Calculations on the reaction Y-O-H* + SiMe3(NMe2) → Y-O-SiMe3* + HNMe2 (next cycle's ligand exchange; following O-H* + YCp3 → O-Y(C5H5)2* + CpH and then O-Y(C5H5)2* + H2O → O-Y(C5H5)(OH)* + CpH and then O-Y(C5H5)(OH)* + H2O → O-Y(OH)2* + CpH; the grafted Y is bonded to three O and one OH of the surface) on α-cristobalite SiO2(101) slab with 4.9 single Si–OH groups per square nanometer of surface (cell area 1.63 nm²) with HSE06-D3(BJ)//r²SCAN+rVV10 with a ωB97M-V cluster correction (remark: not checked against measurements; a surface group had already gained or lost an atom, unlike in the equation; the reference surface relaxed to a lower form; the starting fragment isn't quite the equation's) yield an adsorption energy before reaction (negative if bound) of -0.78 eV, a reaction energy (from the separated reactants to the separated products) of -0.97 eV, a reaction energy (from the separated reactants to the adsorbed products, before desorption) of -1.31 eV and a desorption energy of the gaseous product of 0.35 eV.